1. YScPt4Si2 in Amm2: r2SCAN meta-GGA C11 381 GPa, C12 141 GPa, C13 80.2 GPa, C22 231 GPa, C23 147 GPa, C33 258 GPa
2. monoclinic Ir3Te2Se4 in #12: r2SCAN meta-GGA compression modulus 110 GPa
3. orthorhombic Ag2Sr3O5 in #71: r2SCAN meta-GGA C44 76.7 GPa, C55 29.8 GPa, C66 27.6 GPa
4. monoclinic Au4Ba3Sb4 in #12: r2SCAN+rVV10 unscreened Drude plasma frequency ħω_p 2.02 eV, smallest principal Drude plasma energy ħω_p 1.57 eV, lowest bulk plasmon energy 11.20 eV, fraction of incident sunlight absorbed by an opaque specimen 53 %, T_vis of a 10 nm film 32 %, width of the energy range where the principal components of Re ε differ in sign 0.00 eV